First-principles data

formula  system  functional  remark  result
freestanding Hf0.5Zr0.5O2 membrane with (110) faces and 8 cation layers, derived from the polar oIII polymorph (Pca2_1)  P along c, Hf and Zr ordered on alternate planes, 3 NH substituted for as many O per 37 Å² on each face  r2SCAN+rVV10  not checked against measurements; sensitive to the arrangement of H  abs. face-to-face vacuum-level offset 0.00 eV; ionisation energy change ΔIE from the bare film (bulk band-edge reference, two-face average) 0.01 eV
a free-standing (011) film of 8 cation layers cut from monoclinic (P21/c) HfO2  with 1 HCl taken up on each face per 37 Å² cell  r2SCAN on r2SCAN+rVV10 geometries  not checked against measurements; sensitive to the arrangement of H  abs. face-to-face vacuum-level offset 0.00 eV
free-standing ZrO2 slab (parent phase: monoclinic P21/c, orientation: (111), cation layers: 5)  with 1 adsorbed NH3 per face in a 49 Å² surface unit cell  LDA on r2SCAN+rVV10 geometries  not checked against measurements; sensitive to the arrangement of H  abs. face-to-face vacuum-level offset 0.00 eV
unsupported 6-cation-layer slab model of the brookite TiO2 (100) surface  top and bottom surfaces each with 1 NH3 added per 28 Å², Miller indices of the 9.2 × 5.4 × 5.1 Å cell  HSE06 on r2SCAN+rVV10 geometries  not checked against measurements; sensitive to the arrangement of H  abs. face-to-face vacuum-level offset 0.00 eV; ionisation energy change ΔIE from the bare film (bulk band-edge reference, two-face average) -1.92 eV